DFT results

formula & symmetry & case & functional & calculated band gap [eV] \\
\hline
Mg6Zn3HgS2Te8 & Cm & +2% biaxial strain in the (100) plane, other dimensions held & DFT-PBEsol & 0.6 \\
MnZn & P4/mmm & - & vdW-DF-cx+SOC & 0.0 \\